Computed values

reaction MoHCp(CO)3* → MoH(cyclo[CCHCHCHCH])(CO)3* + H* on Mo(110) precovered with 11.4 O per nm², lateral cell area: 1.75 nm² / r2SCAN+rVV10//rev-vdW-DF2 (remark: the same calculation in rev-vdW-DF2 missed its lab check on clean surfaces' barriers; the layer has a lower arrangement that the search missed; the barrier may be far too high, as the path may not begin at the reactant's lowest pose) / energy of the transition state relative to the gas-phase reactant: -0.89 eV
reaction Ru(dmpd)2* → Ru(CH3C(CH)CHC(CH2)CH3)(dmpd)* + H* on Ru(10-15) precovered with 1.2 dmpd per nm², 1.69 nm² cell, dmpd: 2,4-dimethylpentadienyl / RPBE//rev-vdW-DF2 / energy of the transition state relative to the gas-phase reactant: 1.24 eV / energy of the transition state less that on the clean surface, both relative to the gas: 2.46 eV
the reaction chd* → cyclo[CH2CHCHCHCHCH]* + H* on Rh(111) precovered with 2.5 Me-amd per nm², 1.57 nm² cell, Me-amd: N,N'-dimethylacetamidinate, chd: 1,3-cyclohexadiene / optB88-vdW//rev-vdW-DF2 (remark: the same calculation in rev-vdW-DF2 missed its lab check on clean surfaces' barriers; any barrier to entering the layer is left out) / energy of the transition state relative to the gas-phase reactant: -1.22 eV
HCHO* → CH$_2$* + O* on Ir(111) with 2.5 Me-amd per nm², 1.61 nm² cell, Me-amd: N,N'-dimethylacetamidinate / r2SCAN+rVV10//rev-vdW-DF2 (remark: the same calculation in rev-vdW-DF2 missed its lab check on clean surfaces' barriers; any barrier to entering the layer is left out) / energy of the transition state relative to the gas-phase reactant: -0.19 eV